wurtzite AlN, Be_Al-Zr_Al complex, q = 0
functional: r2SCAN
QTAIM charge of a single N atom 1.2 Å away from the defect centre: -2.15 e
QTAIM charge of a single N atom 1.9 Å away from the defect centre: -2.37 e
average net Bader charge of 2 nitrogen atoms at a distance of 2.7 Å from the defect centre: -2.20 e
average net Bader charge of 2 aluminum atoms at a distance of 2.7 Å from the defect centre: 2.40 e
average net Bader charge of 2 nitrogen atoms at a distance of 2.8 Å from the defect centre: -2.40 e
QTAIM charge of a single N atom 3.4 Å away from the defect centre: -2.23 e

(0001) surface of β-Si₃N₄ with NH₂ and NH coverages of 6.0 and 6.0 nm⁻², N atom (in a molecule with no bond to the surface; bonded to 2 C and Hf; one of 4 alike) of intact adsorbed Hf(NEt2)4, coverage 0.67 × 10¹⁴ cm⁻²
functional: r2SCAN on r2SCAN+rVV10 geometries
net Bader charge of the nitrogen atom in the ground state: -1.31 e
final-state Bader charge of N, including the core-hole charge: -1.20 e
change in adsorbate Bader electron population from the ground state to the core-hole state (overestimates electron transfer): 0.06
range (max − min) of N 1s shifts over like atoms in the initial-state approximation: 0.32 eV